With DFT (r2SCAN), we obtain for a Ga atom (bonded to 6 O at 1.90 to 2.09 Å) (the lower in coupling of 2 such) in amorphous form of Ga2O3 (quenched sample no. 1, free of defects) (remark: such values missed their lab check; a learned potential made the glass) a ⁷¹Ga QCC (C_Q) of 7.8 MHz and a η (EFG) of 0.86.

Calculations on wurtzite AlN with 8.33% Ca and 8.33% Ti on the cation sublattice ((0001) film, biaxial strain ε = -2%, one quasi-random cation arrangement in an Al40Ca4Ti4N48 cell) with r2SCAN+rVV10 yield a mean basal-plane Born effective charge of N (⊥ c) of -2.62 e and a mean Z*zz of N (z ∥ c) of -2.78 e.

Calculations on the etch step (*O)Si(CH3)3 + H2O(g) → *OH + Si(CH3)3(OH)(g) (H2O breaking the last Si-O back bond) on α-cristobalite SiO2(101) with 4.9 single silanols per nm² (1.63 nm² cell) with RPBE//r2SCAN+rVV10 (remark: r2SCAN+rVV10 missed its lab check on barriers) yield an E(TS) − E(adsorbed reactants) of 1.60 eV, a transition state energy ETS referenced to the free reactants of 1.47 eV and a transition-state energy relative to the adsorbed products of 1.77 eV.

With optB88-vdW//r2SCAN+rVV10, we obtain for H2O adsorbed on a full inhibitor layer of CF3COOH (bound by CF3COOH + OH* → C2O2F3* + H2O; 4.2 per nm²) on a-HfO2 slab with 6.7 surface OH per nm² (simulation cell cross-section 1.19 nm²) (remark: r2SCAN+rVV10 missed its lab check on layers' densities and losses; one patch of a glass that a learned potential made) an adsorption energy for molecular (undissociated) adsorption, negative if favourable of -1.19 eV.

With r2SCAN ΔSCF, we obtain for a Zn atom (neighbours O at 1.91, 1.91 and 2.02 Å; H at 1.71 Å; nearest metal Zn at 2.83 Å; 1.71 Å from the defect) at interstitial H (charge -1; as H on metal; nearest metals Zn at 1.7 Å, Zn at 1.7 Å, Zn at 2.8 Å, Ga at 2.8 Å and Zn at 3.1 Å) in amorphous GaZnO_x (Ga/Zn = 1/2) (remark: not checked against measurements; a learned potential made the glass; usually not the lowest form at this charge; without the cell's charged background, about 0.2 eV higher per unit of positive charge) a Zn 2p core-level shift (CLS) from the mean Zn binding energy in the pristine film of -0.21 eV.

Calculations on a Ga atom (neighbours O at 1.84, 1.84, 1.85 and 1.95 Å; H at 1.96 Å; nearest metal Zn at 2.84 Å; 1.96 Å from the defect) at an O vacancy holding one H (charge 0; as H on metal; the missing O was bonded to 1 Ga and 2 Zn; nearest metals Ga at 1.6 Å, Zn at 1.7 Å, Zn at 2.3 Å, Ga at 3.2 Å and Ga at 3.4 Å) in amorphous GaZnO_x (Ga/Zn = 1/1) with DFT (r2SCAN) (remark: a learned potential made the glass; this form is never the stable one in HSE06) yield an atomic s spin population ρs in the PAW sphere of -0.001 electrons, a l = 1 projected spin population in the atom's PAW augmentation sphere of 0.001 electrons and a d-projected spin population within the atomic PAW sphere of 0.003 electrons.

Calculations on gaseous CH3SSCH2 with ωB97M-V//ωB97X-D3(BJ) (remark: not checked against measurements) yield an EA (adiabatic) of 1.46 eV.

Calculations on the reaction Si-O + H2O → Si-OH + H-O of one molecule with one Si-O bond in amorphous MgSiO3 (at one 1.55 Å bond picked for a low transition state, with the attacked Si bonded to 4 O, and the leaving O to 1 Si and 1 Mg at an angle of 151° to the bond) with transition-state theory on r2SCAN+rVV10 (remark: not checked against measurements; a learned potential made the glass; other bonds change too; may be several orders of magnitude too high; the search is unsure in glasses with a metal; rough, as the saddle's unstable mode wasn't resolved; the attacked bond doesn't fully break; no tunnelling or back reaction) yield a log10(r/s⁻¹) for the per-bond rate r at 25 °C and an equilibrium gas pressure of 1 bar of 5.1.

With r2SCAN+rVV10, we obtain for a neutral Al atom on Si's site in Si(001)-(2×1)-Cl surface (periodic surface cell, 2.36 nm²) (remark: this method missed its lab check) an E_seg, 9th → 6th layer (negative if favorable) of -0.02 eV and a segregation energy from the ninth atomic layer to the top atomic layer, with that site's Cl gone to the gas as ½ Cl2 (negative if favourable) of 1.50 eV.

With r2SCAN+rVV10, we obtain for MoO2Cl2 adsorbed on a full inhibitor layer of (dimethylamino)trimethylsilane (bound by SiMe3(NMe2) + H* → SiC3H9* + C2H7N; 3.9 per nm²) on a-Ta2O5 slab with 4.7 surface OH per nm² (simulation cell cross-section 1.27 nm²) (remark: one patch of a glass that a learned potential made; the slab has a lower form) a d_min(O_molecule–H_inhibitor) of 2.44 Å, an elevation of the precursor's Mo above the highest non-hydrogen atom of the undisturbed layer of 0.6 Å and a total Bader charge of the adsorbed molecule of -0.01 e.

Calculations on the elementary step H2(ads) + O(ads) → OH(ads) + H(ads) on Mo(321) with rev-vdW-DF2 yield a stretched H–H distance of the dissociating bond in the transition state of 1.08 Å, a H-O bond length in the transition state (forming bond) of 1.27 Å, an abs(ν_imag) at the TS, rigid slab of 1388 cm⁻¹, a Bader charge on the adsorbate in the transition state (net) of -1.02 e and a ZPE(TS) − ZPE(reactant state) of -0.03 eV.

With PBEsol (partly with r2SCAN force constants) + T-matrix and Boltzmann transport, we obtain for a P interstitial in 4H-silicon carbide [No. 186] (4H polytype, +1 charge state, defect concentration 1×10²⁰ cm⁻³, free-carrier scattering neglected, directionally averaged) (remark: the same calculation in r2SCAN missed its lab check on dopants that give free carriers; the defect's scattering is probably a little low; from a small supercell, whose images affect the defect strongly) a LTC at 300 K with the defect modelled as massless and altering only the interatomic force constants of 158 W/m·K.